formula  symmetry  case  functional  remark  result
tetragonal WO$_3$  P-42$_1$m  Al$_\text{W}$, 1 in 8  TASK  -  total magnetization of the cell 3 μ_B; largest single-site spin moment (m$_{max}$) 1.088 μ_B
Pd2Au3In2  -  (100) film, about 9 Å thick (on the ordered crystal's own axes), with Ag for the outermost Pd  DFT-r2SCAN  -  workfunction 4.2 eV
orthorhombic NbPdSi  Pnma  Li$_\text{Si}$, 25% Li  optB88-vdW  -  D(E) averaged from about 0.4 eV below to about 0.4 eV above E$_F$ 0.577 states/eV per atom
orthorhombic RuIrCo$_3$ (010) surface  Imm2  7.1 Å film  DFT-HSE06  doubtful  workfunction 4.4 eV
InGa2Al2P5  Cm  neutral P vacancy (next to 1 Al, 1 Ga and 2 In), 30-atom cell  DFT-r2SCAN  -  average outward breathing displacement of the defect's nearest neighbours -0.178 Å; maximum host-atom displacement 0.461 Å
trigonal OsCd$_2$C$_6$N$_6$  P-31m  S$_\text{N}$, 1 in 18  DFT-PBEsol  -  substitutional energy 2.3 eV
tetragonal Hf$_5$MoFe$_4$  P4/mmm  -  r2SCAN+rVV10  -  D(E) averaged from about 0.2 eV below to about 0.2 eV above E$_F$ 0.432 states/eV per atom
orthorhombic BaTeSe  Imm2  Se$_\text{Te}^{0}$ (4-fold site), 36-atom cell  r2SCAN+D4  -  D(E) averaged from about 0.4 eV below to about 0.4 eV above E$_F$ 0.166 states/eV per atom
tetragonal Ta$_8$Pd (100) surface  I4/mmm  14.4 Å film  HISS  doubtful: it includes the strain energy of another functional's geometry  specific surface energy 3.5 J/m2
hexagonal BaPd$_3$Ga$_2$  P6/mmm  -  OFR2  -  D(E) averaged from about 0.4 eV below to about 0.4 eV above E$_F$ 0.331 states/eV per atom
hexagonal CaPdO$_3$  P6$_3$22  Sr$_\text{Ca}$, 1 in 6  DFT-PBEsol  -  calculated largest E$_g$ near the Fermi energy 1.554 eV; calculated energy gap between occupied and unoccupied states 1.554 eV
orthorhombic Cd$_2$GeAs$_4$  Pnma  Ga$_\text{Ge}$, 1 in 4  DFT-PBEsol  -  substitutional energy -0.1 eV